First-principles data

Compound	lab value	Method	ρ [g/cm^3]	Energy relative to competing phases [meV per atom]	Atomisation energy per atom [eV per atom]
alpha-boron	B (black): density = 2.34 g/cm³; B (phase not stated): cohesive energy = 560 kJ/mol (standard enthalpy of atomisation)	r2SCAN+rVV10	2.49	0	6.30